We ran PBEsol on Mo (Im-3m) (in tension along [210], other stresses relaxed) and found that its true stress at 1% tensile strain is 3.31 GPa, its true stress at 2.5% tensile strain is 8.00 GPa, its true stress at 5% tensile strain is 15.1 GPa, its true stress at 7.5% tensile strain is 20.8 GPa, its true stress at 10% tensile strain is 24.8 GPa and its true stress at 11.2% tensile strain is 25.9 GPa.
We ran PBEsol on HSE06 geometries on the Zr_i defect in diamond cubic Si (charge +1, spin 3/2, about Td symmetry, nucleus: Si with 4 Si at 2.35 to 2.36 Å, 5.96 Å from the atom with the most spin, mean of 12 alike) (remark: the isotropic part lacks core polarization) and found that its Si-29 contact hyperfine constant is -4.55 MHz and its anisotropic part b of the silicon-29 hyperfine interaction (where A∥ = a + 2b) is -0.34 MHz.
When the gas-phase oxidative addition Ir(C2H4)Cp + H2O → IrH(C2H4)Cp(OH) is calculated with ωB97X-D3(BJ), the Hirshfeld (stockholder) charge of iridium in the product is 0.23 e.
We ran HSE06 on the P_i defect in zincblende ZnSe (remark: a lower state may be missing; a charge may not be stable; a further charge may be stable; this method missed its lab check) and found that its q_max (stable charge states) is 3 e.
When the gas-phase reaction ZnH(iBu) → ZnH2 + Me2C=CH2 is calculated with transition-state theory on PBE0-D3(BJ) (remark: not checked against measurements), the log10 of the high-pressure-limit rate constant in s⁻¹ at 200 °C is -5.5, the log10 of the high-pressure-limit rate constant in s⁻¹ at 300 °C is -2.2 and the log10 of the high-pressure-limit rate constant in s⁻¹ at 400 °C is 0.2.
When an O atom (bonded to 3 Ga; 3.43 Å from the defect) at an O vacancy (charge 0; the missing O was bonded to 3 Ga; nearest metals Ga at 1.5 Å, Ga at 1.7 Å, Ga at 2.0 Å, Ga at 2.8 Å and Ga at 3.1 Å) in amorphous Ga2O3 is calculated with r2SCAN (remark: such values missed their lab check; a learned potential made the glass), the ¹⁷O NMR quadrupolar coupling parameter C_Q is 6.26 MHz and the quadrupolar asymmetry parameter ηQ is 0.81.
We ran ωB97M-V//ωB97X-D3(BJ) on the gas-phase dissociative ionization e⁻ + SiH3O → Si(O)H2⁺ + H + 2 e⁻ (parent molecule: siloxy radical) (remark: not checked against measurements) and found that its thermochemical onset at 0 K is 11.71 eV.
When the elementary step Rh(C2H4)2* → Rh(C2H4)* + C2H4* on Si-terminated RhSi(011) in the MnP structure (b < a < c setting) is calculated with rev-vdW-DF2 (remark: this method puts whole depositions too far uphill), the energy of reaction with all species adsorbed separately is 0.05 eV.